{"formula": "hexagonal La₂O₃", "case": "Si incorporated on the La sublattice, charge 0, spin 1/2, about Cs symmetry, nucleus: La with 7 O at 2.35 to 2.74 Å, 8.64 Å from the atom with the most spin", "xc": "r²SCAN on HSE06 geometries", "remark": "hardly checked against measurements for such a metal; this charge is never the stable one; probably depends on the cell's size; the orbital term is left out, and may be large; the isotropic part lacks core polarization", "A_iso(¹³⁹La) [MHz]": 12.0, "lanthanum-139 axial hyperfine parameter b (with A∥ = a + 2b) [MHz]": -0.30}